DFT results

| crystal | space group | case | functional | remark | result |
|---|---|---|---|---|---|
| Ni2Al3 | P-3m1 | free-standing 0.59 nm diameter [0001] nanowire, 10 atoms per repeat, as Al6Ni4, 300 K, current along the wire | DFT-r2SCAN | not checked against measurements; gapped, so only thermal carriers conduct and the value is very unsure | ballistic conductance 0.534 G₀; ballistic conductance per cross-sectional area 0.149 ×10¹⁵ S/m²; ratio to the bulk's ballistic conductance per area 0.350; ratio to the bulk's conductivity (at the same constant relaxation time) 0.0948 |
| Pt<sub>2</sub>Al<sub>3</sub> | P-3m1 | free-standing [10-10] nanowire (d = 1.03 nm), wire stoichiometry Al<sub>22</sub>Pt<sub>16</sub>, 38 atoms in the 1D unit cell, temperature 300 K, axial current flow | PBEsol + non-self-consistent spin-orbit coupling on rescaled r2SCAN geometries | not checked against measurements | ballistic conductance 3.90 G₀; ballistic conductance per cross-sectional area 0.365 ×10¹⁵ S/m²; ratio to the bulk's ballistic conductance per area 0.769; ratio to the bulk's conductivity (at the same constant relaxation time) 0.243 |
| NbSi<sub>2</sub> | P6<sub>2</sub>22 | free-standing [10-10] nanowire (d = 0.97 nm), wire stoichiometry Nb<sub>14</sub>Si<sub>28</sub>, 42 atoms in the 1D unit cell, temperature 300 K, axial current flow | PBEsol + non-self-consistent spin-orbit coupling on rescaled r2SCAN geometries | not checked against measurements | ballistic conductance (Fermi level shifted by -0.2 eV) 2.65 G₀; ballistic conductance (Fermi level shifted by -0.1 eV) 2.53 G₀; ballistic conductance (Fermi level shifted by +0.1 eV) 2.72 G₀; ballistic conductance (Fermi level shifted by +0.2 eV) 2.88 G₀ |
| PtAl<sub>2</sub> | Fm-3m | free-standing [100] nanowire (d = 0.82 nm), wire stoichiometry Al<sub>12</sub>Pt<sub>6</sub>, 18 atoms in the 1D unit cell, temperature 300 K, axial current flow | DFT-r2SCAN | not checked against measurements | ballistic conductance 3.91 G₀; ballistic conductance per cross-sectional area 0.581 ×10¹⁵ S/m²; ratio to the bulk's ballistic conductance per area 0.630; ratio to the bulk's conductivity (at the same constant relaxation time) 0.379 |
| Ta2N | P-3m1 | free-standing 1.02 nm diameter [0001] nanowire, 30 atoms per repeat, as Ta20N10, 300 K, current along the wire | PBEsol on rescaled r2SCAN geometries | not checked against measurements; functionals differ widely on its moments | ballistic conductance (Fermi level shifted by -0.2 eV) 3.80 G₀; ballistic conductance (Fermi level shifted by -0.1 eV) 3.01 G₀; ballistic conductance (Fermi level shifted by +0.1 eV) 2.85 G₀; ballistic conductance (Fermi level shifted by +0.2 eV) 2.55 G₀ |
| W<sub>2</sub>N | I4<sub>1</sub>/amd | free-standing [001] nanowire (d = 0.59 nm), wire stoichiometry W<sub>12</sub>N<sub>6</sub>, 18 atoms in the 1D unit cell, temperature 300 K, axial current flow | PBEsol + non-self-consistent spin-orbit coupling on rescaled r2SCAN geometries | not checked against measurements; functionals differ widely on its moments | ballistic conductance (Fermi level shifted by -0.2 eV) 1.52 G₀; ballistic conductance (Fermi level shifted by -0.1 eV) 1.42 G₀; ballistic conductance (Fermi level shifted by +0.1 eV) 0.919 G₀; ballistic conductance (Fermi level shifted by +0.2 eV) 0.676 G₀ |
| Nb<sub>3</sub>Al | Pm-3n | free-standing [110] nanowire (d = 0.86 nm), wire stoichiometry Al<sub>6</sub>Nb<sub>18</sub>, 24 atoms in the 1D unit cell, temperature 300 K, axial current flow | PBEsol on rescaled r2SCAN geometries | not checked against measurements; functionals differ widely on its moments | ballistic conductance 1.71 G₀; ballistic conductance per cross-sectional area 0.235 ×10¹⁵ S/m²; ratio to the bulk's ballistic conductance per area 0.236; ratio to the bulk's conductivity (at the same constant relaxation time) 0.0976; share of the ballistic conductance in the better-conducting spin channel 50 % |
| Al | Fm-3m | free-standing [111] nanowire (d = 2.41 nm), 199 atoms per unit cell, T = 300 K, transport along the wire axis | PBEsol on rescaled r2SCAN geometries | not checked against measurements; the k-mesh may miscount a channel | ballistic conductance (Fermi level shifted by -0.2 eV) 38.5 G₀; ballistic conductance (Fermi level shifted by -0.1 eV) 30.4 G₀; ballistic conductance (Fermi level shifted by +0.1 eV) 39.7 G₀; ballistic conductance (Fermi level shifted by +0.2 eV) 45.6 G₀ |